Calculated properties

At the DFT (r2SCAN) level, PdAg2Au in F-43m shows a unscreened plasma energy of free electrons of 6.75 eV, a plasmonic quality −ε1/ε2 at 633 nm of 0.65, a sunlight absorbed by an opaque piece of 31 %, a daylight through a 10 nm film of 36 % and a mean interband ε2 from 800 to 2500 nm of 17. At the DFT (r2SCAN) level, Ir4La2GeP3 in No. 115 shows a permittivity at 633 nm (ε1) of 3.8 and a permittivity at 633 nm (ε2) of 14. At the r2SCAN+U level, FeCu2Ba2O6 in No. 166 shows a site moments (Cu) of -0.57 μB, a site moments (Fe) of 3.81 μB and a site moments (O) of -0.15 μB. At the r2SCAN+rVV10 level, Sb-121 Moessbauer spectrometry of Cu2Mg2Ca3Sb4 in No. 164 shows a mean isomer shift against InSb of 1.86 mm/s. According to r2SCAN shifted to the HSE06 gap, Cs2SrPu3O12 in R-3m has a calculated onset above band gap of 0.00 eV, an onset of direct absorption at 10 per μm of 2.74 eV, a direct absorption at 589 nm of 0.00 per μm and an efficiency of an ideal solar cell 0.5 μm thick by direct absorption of 8.0 %. According to DFT (r2SCAN), Ta3GeC in No. 63 has a mean Bader charge (Ta) of 1.14 e, a mean Bader charge (Ge) of -1.40 e and a mean Bader charge (C) of -2.03 e. According to DFT (r2SCAN), IrCoCr2 in No. 123 has an electrons per atom (filled shells, Cr 3d) of 5.0, a band centre from the Fermi level (filled shells, Cr 3d) of -2.03 eV, an electrons per atom (filled shells, Co 3d) of 7.7, a band centre from the Fermi level (filled shells, Co 3d) of -2.24 eV, an electrons per atom (filled shells, Ir 5d) of 8.0 and a band centre from the Fermi level (filled shells, Ir 5d) of -3.38 eV. At the r2SCAN+rVV10 shifted to the HSE06 gap level, NaLiTlBr3 in P21/m shows an onset of direct absorption at 1 per μm of 4.52 eV, a calculated onset above band gap of 0.05 eV, an onset of direct absorption at 10 per μm of 5.18 eV, a direct absorption at 589 nm of 0.00 per μm and an efficiency of an ideal solar cell 0.5 μm thick by direct absorption of 0.0 %. At the DFT (r2SCAN) level, Sn2GeF6 in No. 2 shows a gap slope with pressure of -116 meV/GPa, a calculated gap slope with log volume of 1.57 eV, a calculated least direct gap slope with log volume of 1.01 eV and a hydrostatic bulk modulus of 13.5 GPa. According to DFT (r2SCAN), Ni6CoCr2 in No. 69 has an elastic constant (C11) of 229 GPa, an elastic constant (C12) of 151 GPa, an elastic constant (C13) of 147 GPa, an elastic constant (C22) of 234 GPa, an elastic constant (C23) of 134 GPa and an elastic constant (C33) of 280 GPa. According to r2SCAN+U, monoclinic ilvaite CaFe3Si2O9H has a field gradient Vzz (Ca) of 2.81 ×10²¹ V/m², a field gradient's asymmetry (Ca) of 0.89, a quadrupole coupling size (Ca) of 2.78 MHz, a highest NQR line (Ca) of 0.544 MHz, a field gradient Vzz (H) of 3.14 ×10²¹ V/m² and a field gradient's asymmetry (H) of 0.01. According to DFT (r2SCAN), BaPtGe3 in I4mm has an energy of formation of -0.68 eV/atom. According to r2SCAN+rVV10, Rb3Ba2USe6 in C2/m has a band centre from the valence band top (filled shells, U 5f) of -0.52 eV, an electrons per atom (filled shells, Se 4p) of 5.0 and a band centre from the valence band top (filled shells, Se 4p) of -1.17 eV. At the DFT (r2SCAN) level, ZnIrLa2C in No. 123 shows a plasma frequency of 4.21 eV, a rms Fermi velocity of 5.12 ×10⁵ m/s, a resistivity times mean free path of 15.6 ×10⁻¹⁶ Ω m², a lowest plasma frequency of 4.08 eV, a highest plasma frequency of 4.46 eV and a resistivity times mean free path along best axis of 13.8 ×10⁻¹⁶ Ω m². At the DFT (r2SCAN) level, BiPdY in No. 186 shows a permittivity at 633 nm (ε1) of 16 and a permittivity at 633 nm (ε2) of 16. According to DFT (r2SCAN), Ir2MnTi in No. 225 has a nearest neighbours (Mn–Ir) of 2.66 Å and a nearest neighbours (Ti–Ir) of 2.66 Å. At the DFT (r2SCAN) level, YSc3C2Te2 in P3m1 shows an interband ε2 (0.5 eV) of 6.9, an interband ε2 (0.75 eV) of 1.4, an interband ε2 (1 eV) of 5.1, an interband ε2 (1.25 eV) of 11, an interband ε2 (1.5 eV) of 10 and an interband ε2 (2 eV) of 12. According to DFT (r2SCAN), Pt2Zn4GaAl in P-6m2 has an electrons per atom (filled shells, Pt 5d) of 9.2, a band centre from the Fermi level (filled shells, Pt 5d) of -4.21 eV, an electrons per atom (filled shells, Zn 3d) of 10, a band centre from the Fermi level (filled shells, Zn 3d) of -7.56 eV, an electrons per atom (filled shells, Ga 4s) of 1.4 and a band centre from the Fermi level (filled shells, Ga 4s) of -7.06 eV. According to r2SCAN+U+rVV10, MnRbCs2Cl6 in No. 139 has a nearest neighbours (Mn–Cl) of 2.31 Å, a nearest neighbours (Rb–Cl) of 3.02 Å and a nearest neighbours (Cs–Cl) of 3.78 Å. According to DFT (r2SCAN), Co2La8Sr in No. 12 has a calculated band gap of 0.00 eV. According to DFT (r2SCAN), FeCo14Ni in Amm2 has a mean Bader basin volume (Fe) of 10.4 Å³, a mean Bader basin volume (Co) of 10.8 Å³ and a mean Bader basin volume (Ni) of 11.0 Å³. According to DFT (r2SCAN), Cr4MnAgSe8 in No. 216 (remark: metallic, and in good metals electrons carry most of the heat) has a bulk over shear modulus of 3.44, a longitudinal sound speed of 4.29 km/s, a transverse sound speed of 1.96 km/s, a mean sound speed of 2.21 km/s, a Debye temperature of 236 K and a minimum lattice thermal conductivity of 0.59 W/(m K). At the r2SCAN+rVV10 level, BaIn2PaCl8 in Pmmm shows a calculated band gap of 0.92 eV. According to r2SCAN+rVV10, C10H15N5O2 in No. 2 has a nearest neighbours (H–N) of 1.03 Å, a nearest neighbours (C–H) of 1.08 Å, a nearest neighbours (C–O) of 1.22 Å, a nearest neighbours (N–N) of 1.29 Å, a nearest neighbours (C–N) of 1.33 Å and a nearest neighbours (C–C) of 1.37 Å.